Simulation summary

[r²SCAN+rVV10] pristine amorphous HfO2 surface, ligand transfer O* + SiF4 → O-SiF3* + F*, which hands F to a top Hf atom (originally bonded to 5 O), 1.19 nm² cell (remark: not checked against measurements; no saddle was found; one patch of a glass that a learned potential made; the barrier from the intact adsorbed state is unknown): activation barrier relative to the initial state = 0.00 eV
[DD-r²SCAN] InGaZnO4 (P2/m), (V_O + V_Ga) complex, with its cations ordered, in its lowest form at each charge (remark: not checked against measurements): (0/−1) thermodynamic transition level above the valence band edge = 1.77 eV, d(E_T − E_V)/dp, 0/-1 level = -5 meV/GPa, pressure coefficient of the energy separation from the (0/-1) level up to the CBM = 28 meV/GPa
[PBEsol on HSE06 geometries] α-quartz SiO2 (P3_221), (P_Si + Mg_Si) complex, charge 0, spin 1/2, about C1 symmetry, nucleus: O with 1 Si at 1.65 Å and 1 Mg at 1.99 Å, with the most spin (remark: HSE06, which gave the structure, may spread the hole too far): ¹⁷O Fermi contact term = -17.2 MHz, ¹⁷O dipolar hyperfine coupling T (A∥ = a_iso + 2T) = -76.5 MHz, ¹⁷O NQCC = -7.48 MHz, Voronoi spin population of the atom = 0.520 electrons
[B2GP-PLYP-D3(BJ)//ωB97X-D3(BJ)] gas-phase dissociative ionization e⁻ + GeH3Et → GeH3 + C2H5⁺ + 2 e⁻ (remark: not checked against measurements): thermochemical onset at 0 K = 11.23 eV
[scalar-relativistic r²SCAN] isolated system of one neutral zirconium atom and one neutral iodine atom, lowest electronic state found, spin-unrestricted: N_α − N_β at R = 1.4 Å = 3, N_α − N_β at R = 1.5 Å = 3, N_α − N_β at R = 1.6 Å = 3, N_α − N_β at R = 2.4 Å = 3
[r²SCAN+rVV10] hydroxylated α-Al2O3 (0001) facet with bridge-bonded OH at a surface concentration of 15.3/nm², C atom (bonded to 3 H and Al; one of 2 alike) of intact adsorbed AlMe2Cl, coverage 0.73 per nm²: r(C-H) = 1.10 Å, r(C-Al) = 1.97 Å, vertical distance above the highest heavy atom of the adsorbate-free surface = 2.7 Å
[DFT-HSE06] diamond cubic Si, Sn hopping between interstitial positions, path: the lowest for long-range travel, charge +2 (remark: the same calculation in r2SCAN missed its lab check): lowest principal value of the elastic dipole difference, saddle point minus orientation-averaged ground state (positive = expansive) = -4.9 eV, intermediate principal component of the activation elastic dipole, saddle point minus orientation-averaged ground state (positive if it expands the crystal) = -4.9 eV, maximum eigenvalue of the elastic dipole difference P_saddle − ⟨P_gs⟩, with ⟨ ⟩ the average over orientations (positive = expansive) = 5.3 eV
[r²SCAN ΔSCF on r²SCAN+rVV10 geometries] Ru(0001)-(2×2) with 0.25 ML of O in hcp sites, S atom (bonded to H and C, and to Ru of the surface; donating an H bond to O) of intact adsorbed PhSH, coverage 0.99 per nm² (remark: its lab check passed, but had no case like this; at best metastable, as a reacted form is lower): S 2p3/2 BE (vs. E_F, one-point calibration to experiment) = 163.54 eV
[B2GP-PLYP-D3(BJ)//ωB97X-D3(BJ)] gas-phase dissociative ionization e⁻ + MoCl3(NCMe)2 → MoCl3(NCMe)⁺ + MeCN + 2 e⁻, NCMe: acetonitrile (remark: not checked against measurements): thermochemical onset at 0 K = 7.99 eV
[optB88-vdW//rev-vdW-DF2] adsorbed C6H6 on Mo(110) with preadsorbed O at 11.4 atoms/nm², 1.75 nm² cell (remark: the same calculation in rev-vdW-DF2 missed its lab check on clean surfaces; the layer has a lower arrangement that the search missed): adsorption energy, with more negative values meaning stronger binding = -0.91 eV
[DFT (LDA)] antiparallel bilayer PtS2 sliding from AbC AcB to AbC BaC stacking, at +4% biaxial strain, sites lettered from the bottom, anions in capitals (remark: not checked against measurements; the LDA lacks long-range dispersion): interlayer binding energy = 16.22 meV/Å^2
[r²SCAN+rVV10] N2O adsorbed on TiN(111), with a full layer of O in the places of the next N, and H on one O in three, coverage 1.08 per nm², intact (remark: not checked against measurements; an idealized termination; at best metastable, as a reacted form is lower in r2SCAN+rVV10): E_ad (negative values indicate attraction to the surface) = -0.39 eV
[r²SCAN + T-matrix and Boltzmann transport] β-Si3N4 (P6_3/m), P_N, 6h N site, neutral, P relaxed off the site, averaged over directions (remark: this method missed its lab check; may not be converged in the phonon mesh; this method makes the pure crystal's conductivity far too high; a defect's relative effect may be much too large): defect density required to reduce the lattice thermal conductivity by 10% at 300 K = 6.9e+18 cm^-3, defect density required to reduce the lattice thermal conductivity by 50% at 300 K = 1.1e+20 cm^-3